## neutral aqueous hydrolysis of Si(CH3)(OH)2–NHSiH3 (a cluster mimicking SiCN) at the Si–N bond, alternative associative route rather than the lowest found, in neat water with 3 additional explicit waters
r2SCAN-D4/SMD//B3LYP-D4 results
remark: this method missed its lab check; ωB97M-V's Si-N barriers are far below those from measured etch rates
ΔG‡ at 25 °C (maximum rise in G from the reactants or any prior minimum): 90.3 kJ mol⁻¹

## attack of water on silicon (modeled by the Si(SiH3)3-H cluster), aided by HF(aq), with rupture of the Si–H bond, 3 additional explicit water molecules, 1 M etchant, direct pathway without an adduct, not the lowest path found
LC-ωPBE-D3(BJ)/SMD//B3LYP-D4 results
remark: this method missed its lab check
ΔG‡ at 25 °C (maximum rise in G from the reactants or any prior minimum): 147.0 kJ mol⁻¹

## wet-etch step in which aqueous HF2⁻ breaks the Y-O bond of the Y2O3 cluster model Y(OH)2(H2O)-OY(OH)2(H2O), 3 additional explicit water molecules, 1 M etchant, pathway in which the metal first binds the incoming group
PBE0-D3(BJ)/SMD//B3LYP-D4 results
remark: this method missed its lab check; the metal has fewer neighbors than in many solids, so may react far more easily than its film; the metal may hold too few waters; ωB97M-V's barriers on metals are below measured ones; forms with a further bridge, which can be much lower, were left out
ΔG‡ at 25 °C (maximum rise in G from the reactants or any prior minimum): 37.1 kJ mol⁻¹
per-bond log10 TST rate (rate in s⁻¹) for 1 M etchant at T = 25 °C: 6.3

## aqueous cleavage of the Sn-O bond of Sn(OH)3-OGa(OH)2(H2O) (a cluster model of an oxide of In, Ga, Zn or Sn, such as IGZO or ITO) by H3PO4, 3 further explicit waters, etchant at 1 mol/L, a second alternative to the lowest path found, a path on which the metal first binds the new group
ωB97M-V/C-PCM//B3LYP-D4 results
remark: this method missed its lab check; the metal has fewer neighbors than in many solids, so may react far more easily than its film; the metal may hold too few waters; ωB97M-V's barriers on metals are below measured ones; forms with a further bridge, which can be much lower, were left out
ΔG‡ at 25 °C (maximum rise in G from the reactants or any prior minimum): 92.0 kJ mol⁻¹